Computed values

Within binary-encounter-Bethe (BEB) theory on Hartree-Fock orbitals with an ωB97M-V threshold, gaseous Hf(NMe2)3(O2CH) (name: tris(dimethylamido)(formato)hafnium) (remark: not checked against measurements) is found to have a Maxwell-averaged electron ionisation rate coefficient ⟨σv⟩ at Te = 2 eV of 9.4e-16 m³/s, a Maxwell-averaged electron ionisation rate coefficient ⟨σv⟩ at Te = 3 eV of 6.4e-15 m³/s, a Maxwell-averaged electron ionisation rate coefficient ⟨σv⟩ at Te = 5 eV of 3.9e-14 m³/s and a Maxwell-averaged electron ionisation rate coefficient ⟨σv⟩ at Te = 10 eV of 2e-13 m³/s.